Calculated properties

Task: estimate the r2SCAN result for Y2Rh5ZnGa2 in P4/mbm.
Answer: number of electrons in occupied 4d states per Y atom 2.0, centroid of the occupied Y 4d PDOS (E_F = 0) -2.73 eV, number of electrons in occupied 4d states per Rh atom 8.5, centroid of the occupied Rh 4d PDOS (E_F = 0) -2.27 eV, number of electrons in occupied 3d states per Zn atom 10 and centroid of the occupied Zn 3d PDOS (E_F = 0) -6.78 eV

Task: estimate the r2SCAN shifted to the HSE06 gap result for AsCdO₅Sc in C2/c.
Answer: direct-transition absorption onset at α = 1 × 10⁴ cm⁻¹ 3.97 eV, calculated blueshift of the absorption onset from the bandgap 0.17 eV, direct-transition absorption onset at α = 10 × 10⁴ cm⁻¹ 5.73 eV, absorption coefficient at 589 nm from direct transitions 0.00 per μm and ideal PCE at 0.5 μm absorber thickness (direct transitions only) 0.1 %